Calculated properties

According to r²SCAN+rVV10, Al8As3N5 (space group I-4m2) (remark: doubtful: it includes the strain energy of another functional's geometry) has an enthalpy of mixing ΔH<sub>mix</sub> from the F-43m end members AlAs and AlN of 433.7 meV atom⁻¹.